Computed values

Task: estimate the MACE-MPA-0 (machine-learned potential) result for HgLa2Pd4Zn3 [C222, no. 21].
Answer: arithmetic mean of the Voigt and Reuss shear moduli 16.48 GPa, VRH-averaged elastic modulus E 46.10 GPa, maximum phonon frequency at Γ (simulation cell) 185.8 cm-1, mixing enthalpy with respect to I4/mmm LaPd2Zn2 and I4/mmm LaPd2Hg2 5.660 meV per atom, Hill-averaged Poisson ratio 0.399 and longitudinal wave velocity of the polycrystalline aggregate 3.315 km/s

Q: What does DFT (PBEsol) give for Ag4Hg2OSSn2Te6 [Cm, no. 8]?
A: The formation energy from the elements is -0.15 eV atom⁻¹.

Q: What does DFT (r2SCAN) give for the Fe_Pd defect in Pd3Se8 [R-3, no. 148] (1 in 9)?
A: The density of states within about 0.4 eV of the Fermi energy is 0.505 states/eV per atom.

Task: estimate the r2SCAN+SOC result for PbPd2Sc2 [P4/mbm, no. 127].
Answer: density of states within about 0.4 eV of the Fermi energy 0.527 states/eV per atom

Q: What does rVV10 give for CrS6Ta2 [C2/m, no. 12]?
A: The density of states within about 0.4 eV of the Fermi energy is 0.304 states/eV per atom, the spin polarization around the Fermi energy is -44.54 % and the maximum site-projected spin moment is 2.367 μB.

Q: What does HSE06+D3(BJ) give for an isolated sheet of Hf2S6V [R-3, no. 148] (2 layers)?
A: The VBM depth below vacuum is 6.70 eV.

Q: What does r2SCAN+D3(BJ) give for the Nb_Ta defect in monoclinic LaO4Ta [P21/c, no. 14] (1 in 4) (remark: doubtful: it includes the strain energy of another functional's geometry)?
A: The energy of substitution is 0.77 eV.

Task: estimate the DFT (r2SCAN) result for the (11-20) surface of LaYSeS [R3m] (4.0 Å film).
Answer: surface energy σ 1.03 J/m²